formula	space group	case	theory	remark	result
Si on Ga's site with added H near the interface of Al2O3 on GaN(0001)	-	in the GaN, 6.1 Å away from interface 1 with Al<sub>2</sub>O<sub>3</sub>, gallium face (0001)	r2SCAN meta-GGA	one site in one model; not checked against measurements	binding energy (bound if positive) versus interstitial H at a depth of 5.1 Å in GaN, Fermi energy at the CBM of GaN 0.53 eV
the transition state of the gas-phase protolysis TiF4 + PH3 → Ti(PH2)F3 + HF	-	singlet path	ωB97X-D3(BJ)	-	length of the forming H–F bond 1.15 Å; Mayer bond order of the developing hydrogen–fluorine bond 0.44
α-cristobalite SiO2(101) with 4.9 single silanols per nm²	-	reaction O-AlMeCl* + H2O → O-AlMe(OH)* + HCl (co-reactant's ligand exchange; following O-H* + AlMe2Cl → O-AlMeCl* + CH4; the grafted Al is bonded to one O and one OH of the surface), 1.63 nm² cell	HSE06-D3(BJ)//r²SCAN+rVV10 with a ωB97M-V cluster correction	not checked against measurements	final-state energy with the by-product desorbed, referenced to the isolated reactants 0.16 eV; reaction energy ΔE<sub>r</sub> before product desorption, referenced to the separated reactants -0.13 eV; E<sub>des</sub> of the gas-phase product 0.29 eV
bare Cu(111)	-	C atom (bonded to N and 3 C; one of 2 alike) of intact adsorbed SiH2(NHtBu)2, coverage 0.67 per nm²	r²SCAN ΔSCF on r²SCAN+rVV10 geometries	its lab check passed, but had no case like this; a charge-transfer final state, so the main line may lie higher	C 1s binding energy (referenced to the Fermi level, calibrated to one measured line) 286.35 eV
iridium(IV) oxide	No. 136	rutile-type lattice, shear plane (001), shear direction [010], with relaxation of all other stresses	r2SCAN meta-GGA	run without spin, though a magnetic state lies lower at the highest stress	Cauchy shear stress at 21% shear strain 24.7 GPa; Cauchy shear stress at 24.5% shear strain 28.9 GPa; Cauchy shear stress at 28% shear strain 33.0 GPa; Cauchy shear stress at 31.5% shear strain 36.7 GPa; Cauchy shear stress at 35% shear strain 38.7 GPa; Cauchy shear stress at 35.9% shear strain 38.6 GPa
β-trisilicon tetranitride	No. 176	technetium on the silicon site, total magnetic moment 2 μB for q = +1 and 1 μB for q = 0	HISS	such values missed their lab check	energy released on relaxing charge state +1 from the equilibrium geometry of charge state 0 to its own 0.64 eV; Huang–Rhys factor for lattice relaxation after the charge-state change 0 → +1, evaluated in charge state +1 9.0; ħΩ (charge +1, +1/0 configuration coordinate) 59 meV; energy released on relaxing charge state 0 from the equilibrium geometry of charge state +1 to its own 0.65 eV; Huang–Rhys factor for lattice relaxation after the charge-state change +1 → 0, evaluated in charge state 0 9.1; ħΩ (charge 0, +1/0 configuration coordinate) 59 meV
Gd-doped polar orthorhombic Hf<sub>0.75</sub>Zr<sub>0.25</sub>O<sub>2</sub> (Pca2₁) with Gd on 12.5% of cation sites and charge-compensating vacancies on 3.12% of O sites	-	zero stress, single Hf<sub>21</sub>Zr<sub>7</sub>Gd<sub>4</sub>O<sub>62</sub> SQS, homogeneous polarization switching via the tetragonal phase	DFT (PBEsol)	the same calculation in r2SCAN+rVV10 missed its lab check; real films switch at far lower fields	forward-switching intrinsic E<sub>c</sub>, from the steepest gradient of the energy–polarization path 7.9 MV/cm; intrinsic coercive field from the maximum slope of the switching path, backward 2.5 MV/cm
an extra In atom in amorphous LaAlO3	-	Fermi level at mid-gap	r²SCAN+rVV10 on r²SCAN geometries	not checked against measurements; a learned potential made the glass	lowest-energy charge state 3 e